When AlHTe (space group P3m1) is calculated with hybrid DFT (HSE06), the magnetic moment per atom is 0.00 μ_B/atom.
When Er2CuO4 (space group I4/mmm) is calculated with hybrid DFT (HSE06) (remark: 4f levels left out), the calculated bandgap is 2.58 eV.
When KRhO2 (space group R-3m) is calculated with hybrid DFT (HSE06), the calculated minimum direct band gap is 3.55 eV.
We ran r2SCAN+rVV10 on Be4MnN4F (space group I-4) and found that its maximum local magnetic moment is 1.65 μB, its saturation magnetic polarisation Js is 0.29 T and its E(lowest non-FM order) − E(FM) is 9 meV per magnetic atom.